[DFT-r2SCAN] Ca2Ag6P5 (I4/mmm): average Ca Bader charge = 1.47 e, average Ag Bader charge = 0.10 e, average P Bader charge = -0.72 e
[DFT-r2SCAN] NaZn2(SeO3)2(OH) (Pnma): average Na Bader charge = 0.89 e, average Zn Bader charge = 1.41 e, average H Bader charge = 0.59 e, average Se Bader charge = 2.04 e, average O Bader charge = -1.20 e
[DFT-r2SCAN] TiCuAgZn (F-43m): average Ti Bader charge = 1.39 e, average Cu Bader charge = -0.58 e, average Ag Bader charge = -0.83 e, average Zn Bader charge = 0.02 e
[DFT-r2SCAN] Co2Ir (C2/m): average Co Bader charge = 0.26 e, average Ir Bader charge = -0.52 e
[r2SCAN+rVV10] K4MnAs2S8 (P2/c): average K Bader charge = 0.83 e, average Mn Bader charge = 1.29 e, average As Bader charge = 1.20 e, average S Bader charge = -0.88 e
[r2SCAN+rVV10] NH4AuI3 (P-1): average N Bader charge = -1.15 e, average H Bader charge = 0.48 e, average Au Bader charge = 0.11 e, average I Bader charge = -0.29 e
[DFT-r2SCAN] YMg4Pd15 (P4/mmm): average Y Bader charge = 1.73 e, average Mg Bader charge = 1.62 e, average Pd Bader charge = -0.55 e
[DFT-r2SCAN] Ag5SnSe5 (C2/m): average Ag Bader charge = 0.37 e, average Sn Bader charge = 1.24 e, average Se Bader charge = -0.62 e
[r2SCAN+rVV10] Tl3YbCl6 (P21/c): average Tl Bader charge = 0.77 e, average Yb Bader charge = 2.04 e, average Cl Bader charge = -0.72 e
[DFT-r2SCAN] Ta4Nb4Rh (I4/mmm): average Ta Bader charge = 0.22 e, average Nb Bader charge = 0.14 e, average Rh Bader charge = -1.44 e
[r2SCAN+U] LaCe3Ti4O12 (Pm): average La Bader charge = 2.12 e, average Ce Bader charge = 2.10 e, average Ti Bader charge = 2.05 e, average O Bader charge = -1.38 e
[DFT-r2SCAN] Rb3KMo2O8 (P-3m1): average Rb Bader charge = 0.89 e, average K Bader charge = 0.87 e, average Mo Bader charge = 2.66 e, average O Bader charge = -1.11 e